Calculated properties

Compound; System; Functional; Remark; Energy relative to AcBbA BcCaB stacking [meV per unit cell]; Interlayer spacing between the facing atomic planes [Å]
bilayer of α-In2Se3 (fourfold side down) on α-In2Se3 (fourfold side up) midway between AcBbA BcCaB and AcBbA CaAbC stacking; with +2% biaxial strain applied, stacking notation starts at the bottom, capitals mark anions; rev-vdW-DF2; "not checked against measurements; a layer's own planes slip at some shifts, so it may keep its form only by symmetry; sensitive to the choice of valence shells"; 23.51; 3.157